Simulation summary

With r2SCAN meta-GGA, we obtain for Ag₃GaAl₄ in R3̄m, No. 166 a spin polarization of the current (negative for minority spin) of 0.00 %, a minimum plasma energy ħω_p over all directions of 5.97 eV, an ωp (maximum over directions) of 7.93 eV, a bulk resistivity times mean free path, ρ0λ of 10.1 10⁻¹⁶ Ω m², a ρ0λ along the optimal transport axis of 8.8 10⁻¹⁶ Ω m² and a ρ0λ along the worst transport axis of 14.4 10⁻¹⁶ Ω m².
Calculations on HfGeCl₆ in R3, No. 146 with r2SCAN meta-GGA yield a net spin moment of 0.0 μB/atom.
With HSE06 hybrid DFT, we obtain for LiVS₂ in R3̄m, No. 166 a theoretical band gap Eg of 1.5 eV.
Calculations on Ca₃YO₄ in Pm3̄m, No. 221 with r2SCAN meta-GGA yield a net spin moment of 0.0 μB/atom.
Calculations on NaB₁₂N₁₂(N₃) in Amm2, No. 38 with r2SCAN+rVV10 yield a net spin moment of 0.0 μB/atom.
Calculations on Zr₃TiO₄S₄ in R3, No. 146 with r2SCAN meta-GGA yield a cell volume per atom of 15 Å³/atom.
Calculations on Lu₃BiMo₂O₁₂(221) in C2, No. 5 with r2SCAN+U yield a surface energy of 0.8 J/m^2.
With HSE06 hybrid DFT, we obtain for coesite (SiO₂) a theoretical band gap Eg of 7.7 eV. Experimentally, SiO2 (phase not stated) has a band gap of 9.0 eV (indirect).
With r2SCAN meta-GGA, we obtain for RbTlO₂ in I4̄2d, No. 122 a formation energy of -1.1 eV atom⁻¹.
Calculations on MoSi₁₂As₆(0001) in R3̄, No. 148 with r2SCAN meta-GGA yield a WF of 3.7 eV.
Calculations on Sc₂Be₃Zn in P6₃/mmc, No. 194 with r2SCAN meta-GGA yield a bulk modulus of 94 GPa.
Calculations on Na2CuAl3Se6 in C2/c with HSE06 hybrid DFT yield a theoretical band gap Eg of 3.0 eV.
With r2SCAN meta-GGA, we obtain for MgTiTaCuAl₄ in Pmm2, No. 25 a formation energy of -0.3 eV atom⁻¹.
With Boltzmann equation in PET-OMat, on a structure that the potential relaxed and DFT didn't, we obtain for CdMnO₂ in I4̄2d, No. 122 (temperature: 300, grain: 50) a ratio of coherences' conductivity κC to total lattice thermal conductivity at 300 K (Boltzmann equation, machine-learned force field) of 1.63 %, a four-phonon scattering fraction for heat-carrying phonons at 300 K (BTE, MLIP) of 14.5 %, a phonon MFP at 50% of cumulative κL at 300 K from the Boltzmann transport equation with an MLIP of 81.9 nm, a phonon thermal conductivity along a at 300 K from the BTE with MLIP force constants of 12.27 W/m-K, a MLIP-BTE κl ∥ b at 300 K of 12.27 W/m-K and a lattice thermal conductivity κL in the c direction at 300 K from the phonon BTE with a machine learning interatomic potential of 11.98 W/m-K.
Calculations on ZnGeF₆ in R3̄, No. 148 with r2SCAN meta-GGA yield a theoretical band gap Eg of 5.5 eV.
With r2SCAN meta-GGA, we obtain for BaMgO₂(112̄1) in P3₁21, No. 152 a surface energy of 1.1 J/m^2.
With r2SCAN meta-GGA, we obtain for HfZnGa2 in I4/mmm a r2SCAN resistivity of a square wire of width 8 nm at 300 K of 40.5 μΩ-cm.
With r2SCAN+U, we obtain for Tl₂CuO₄ in I4₁/a, No. 88 a net spin moment of 0.0 μB/atom.
With r2SCAN meta-GGA, we obtain for V₂CH in P3̄m1, No. 164 a room-temperature resistivity of 12 μΩ-cm.
Calculations on MgCdZnAs₂ in I4₁/acd, No. 142 with r2SCAN+rVV10 yield a net spin moment of 0.0 μB/atom.
With strained cells' levels (r2SCAN, without spin-orbit coupling), we obtain for SbS₂ in C2/m, No. 12 a conduction-band deformation potential of 3.2 eV.
With Boltzmann equation in r2SCAN+U+rVV10, we obtain for spinel Ni₂GeO₄ (temperature: 300) (remark: without scattering by spins) a directionally averaged lattice thermal conductivity κ_lat at 300 K from r2SCAN+U with van der Waals corrections of 38.6 W/m-K, a lattice thermal conductivity along the least conductive direction at 300 K (BTE, r2SCAN+U) of 38.58 W/m-K and a r2SCAN+U Boltzmann-transport phonon thermal conductivity anisotropy factor (highest/lowest direction) at T = 300 K of 1.00.
With r2SCAN meta-GGA, we obtain for MgCo2O4 in Fd-3m (temperature: 300) a lattice thermal conductivity along the most conductive direction at 300 K (BTE, r2SCAN) of 64.18 W/m-K, a direction-averaged phonon thermal conductivity of the isotopically pure crystal at 300 K from the Boltzmann transport equation with r2SCAN of 64.94 W/m-K, a four-phonon contribution to the total scattering rate of heat-carrying phonons at 300 K (BTE, r2SCAN) of 2.1 %, a MFP below which phonons contribute 50% of κ_lat at 300 K (r²SCAN, BTE) of 196.6 nm, an aa component of the lattice thermal conductivity tensor at 300 K (BTE with r2SCAN force constants) of 64.18 W/m-K and a component of the lattice thermal conductivity tensor along b at 300 K (DFT-r2SCAN, BTE) of 64.18 W/m-K.
With r2SCAN+rVV10, we obtain for KVCl₆(213̄1) in R3̄, No. 148 (remark: may be polar) a surface energy of 0.2 J/m^2.